Simulation summary

When K2MnI5Cl (No. 107) is calculated with PET-OMat-S (machine-learned potential) (remark: doubtful: the cell and its end members may not have kept one structure), the energy of mixing ΔE_mix (reference states: K2MnCl6 and K2MnI6, both in space group Fm-3m) is 5.731 meV/atom.